Simulation summary

We ran MACE-MPA-0 (machine-learned potential) on B$_{2}$PN in P$\bar{4}$m2, #115 (remark: doubtful: it relaxed to a cell whose proportions differ from the given one's by over 8%) and found that its atomic volume is 8.8 Å³/atom.
When cubic double perovskite ReZnBa$_{2}$O$_{6}$ is calculated with GGA-PBEsol, the atomic volume is 13.2 Å³/atom.